First-principles data

Crystal  Space group  System  Method  Remark  Result
(10-10) La6RuSn2 surface  #189  film 7.3 angstroms in thickness  DFT-HSE06  -  work function Φ 2.69 eV
TaIrCoAl  R3m  neutral Ir vacancy, 32-atom cell, from the pure elements  DFT-HSE06  doubtful: it includes the strain energy of another functional's geometry  ΔEf 5.09 eV
Ir2Pt  -  (010) film, about 12 Å thick, with Co for the outermost Ir  TM  -  net magnetic moment μ 0.43 μB/atom
Sr6Pt2Au  P-31m  -  r2SCAN+rVV10  -  formation enthalpy -0.61 eV per atom
HfTi3O8  #8  neutral O vacancy (site 1 of 8), 36-atom supercell  DD-RSH-CAM  doubtful  computed maximum bandgap in the neighbourhood of the Fermi energy 2.692 eV; total spin magnetic moment of the cell 2 μB; maximum site-projected spin moment 0.868 μB
BaSnZnSb2  #9  S substitutional on Sb (8-fold site), 1 out of 12  DFT-r2SCAN  -  substitution energy E_sub -0.62 eV
Ga3Al4P6As  #160  neutral Ga vacancy (next to 3 As and 1 P), 56-atom supercell, referenced to the pure elements  SevenNet-0 (machine-learned potential)  -  ΔEf 1.97 eV
BaInCrF6  #156  Hg substitutional on In, 1 out of 6  DFT-r2SCAN  -  maximum site-projected spin moment 2.535 μB
HgZn3Se4  #31  -  HISS+SOC  -  bulk modulus B 65 GPa
MoP (molybdenum phosphide)  #109  (1 1 0) slab, film 4.5 angstroms in thickness  DFT-PBEsol  -  surface energy per unit area 2.26 J/m^2
BaCuZn2  #160  -  PET-OMat-S (machine-learned potential)  -  stiffness matrix element C44 5.15 GPa; νH 0.347
TiWMn4  #216  Zr substitutional on Ti, 1 out of 4  r2SCAN+rVV10  -  DOS within ~0.4 eV of EF 1.328 states/eV per atom
TlSbTeO6  P312  -  DFT-PBEsol  -  lowest Γ-point phonon frequency excluding acoustic modes (imaginary reported as negative) 46.19 cm^-1
V2Co2Au  #127  neutral Au vacancy, 30-atom supercell  PBEsol+DMFT  -  largest screened d-shell local moment in the paramagnetic phase 0.319 μB; largest equal-time local magnetic moment of any d shell 1.929 μB
FeCoGaSi  F-43m  -  DFT-PBEsol  -  lowest Γ-point phonon frequency excluding acoustic modes (imaginary reported as negative) 233.7 cm^-1
MgAu8Al2  #2  neutral Mg interstitial, 33-atom supercell  DFT-PBEsol  -  DOS within ~0.4 eV of EF 0.227 states/eV per atom